Simulation summary

Calculations on the band of the O-H stretch of hydrogen-bonded OH bonded to Si (the higher in wavenumber of 2 such; one mode per cell) at the reacting site after the step Hf-O-H* + SiCl4 → Hf-O-SiCl3* + HCl (earlier: HfCl4 binds at O-H and loses Cl as HCl, then H2O replaces the grafted group's Cl with OH, releasing HCl (three times)) on α-cristobalite SiO2(101) with a single-silanol density of 4.9 nm⁻² (1.6 nm² cell) with DFT-PBEsol (remark: not checked against measurements; a dipole slope is far from the other methods'; the product may have lower forms) yield an integrated IR absorption intensity per cell, polarised along the surface normal of 430 km/mol.

Calculations on dysprosium-doped wurtzite AlN (16.7% of cation sites) (stress-free, one quasi-random Al40Dy8N48 cell) with DFT-PBEsol (remark: not checked against measurements) yield a cell length a of 3.229 Å and a c-axis lattice constant of 5.083 Å.

With transition-state theory on ωB97M-V//r2SCAN+rVV10, we obtain for butylphosphonic acid adsorbed on amorphous MoO3, OH coverage 4.1 nm⁻² (native MoOx model) (1.46 nm² cell, gas at 10 Pa) (remark: not checked against measurements; one patch of a glass that a learned potential made) a log10 of the equilibrium fractional coverage by the intact molecule at 250 °C, ignoring reactions of -0.9.

Calculations on w-Al0.67Sc0.33N:(Mg,O) with Mg substituting 4.17% of cations and O substituting 4.17% of anions (stress-free, one quasi-random Al30Sc16Mg2N46O2 cell) with DFT (r2SCAN) (remark: not checked against measurements) yield a cell length a of 3.280 Å and a c-axis lattice constant of 4.983 Å.

Calculations on a Se vacancy with added H near the interface of amorphous HfO2 on monolayer WSe2 (1.6 Å into the monolayer WSe2 from interface 1) with HSE06+D3(BJ) (remark: one site in one model) yield a net spin magnetic moment in charge state -3 of 0.00 μB, a d(H–W), shortest bond of the H atom, q = -3 of 1.721 Å and a q_IAO(H), charge state -3 of -0.21 e.

With r2SCAN+rVV10, we obtain for the reaction P-O + HCl → P-Cl + H-O of one molecule with one P-O bond in phosphosilicate glass (PSG) with P:Si = 1:8 (Si32P4O74 model) (at one 1.57 Å bond picked as typical, with the attacked P bonded to 4 O, and the leaving O to 1 P and 1 Si at an angle of 134° to the bond) (remark: the glass is a bond-switching model) a change in zero-point energy on forming the prereaction complex from the gas-phase molecule and the empty glass of 0.05 eV and a zero-point energy correction to the reaction energy (relative to the free gas and the empty glass) of 0.13 eV.

With optB88-vdW//rev-vdW-DF2, we obtain for CH3C(CH3)NCHCH* → CH3CCH3* + CHCHN* on Si-terminated NiSi2(111) (remark: not checked against measurements) a reaction energy E_rxn, non-interacting separate adsorbates of 0.31 eV.

Calculations on the third intermediate in the aqueous cleavage of the Si-N bond of Si(NH2)3-N(SiH3)2 (a cluster model of silicon nitride) by HF2⁻ with NH4⁺ (3 further explicit waters, etchant at 1 mol/L, its parts already together, associative path; at this point: adduct) with B3LYP-D4/C-PCM yield a Si–N(leaving group) distance of 1.842 Å.

Calculations on an O atom (bonded to 4 Zn at 1.92 to 2.18 Å) in amorphous Ga-Zn oxide (Ga:Zn = 1:5) (defect-free, quenched sample 2) with LAK on r2SCAN geometries (remark: such values missed their lab check; a learned potential made the glass) yield a ¹⁷O quadrupolar coupling constant C_Q of -1.76 MHz.

Calculations on a free pair of neutral lutetium and tungsten atoms (lowest electronic state found, spin-unrestricted) with scalar-relativistic r2SCAN yield a ⟨S**2⟩ at r = 0.9 Å of 0.75, a ⟨S**2⟩ at r = 1 Å of 0.75, a ⟨S**2⟩ at r = 1.1 Å of 0.75, a ⟨S**2⟩ at r = 1.2 Å of 0.76, a ⟨S**2⟩ at r = 1.3 Å of 0.76 and a ⟨S**2⟩ at r = 1.4 Å of 0.76.

With rev-vdW-DF2, we obtain for bond scission in CCHCO* to give CHC* and CO* on Ir(111) with a pre-existing CH3C adlayer of density 4.8 nm⁻² (1.03 nm² cell) a dTS(C–C) of the breaking bond of 2.16 Å, an abs(ν_imag) at the TS, rigid slab of 537 cm^-1, a net Bader charge of the adsorbate at the transition state of -0.64 e and a ZPE(TS) − ZPE(reactant state) of -0.10 eV.

Calculations on O on N's site next to a vacancy of N in Si2N2O (Cmc21) (charge -1, spin 1/2, about C1 symmetry, nucleus: Si with 1 O at 1.68 Å, 2 N at 1.76 to 1.80 Å and 1 Si at 2.36 Å, 2.36 Å from the atom with the most spin) with hybrid DFT (HSE06) (remark: the isotropic part lacks core polarization) yield a Fermi-contact hyperfine coupling a for silicon-29 of -154 MHz and an anisotropic ²⁹Si hyperfine constant b (A∥ = a + 2b) of -17.6 MHz.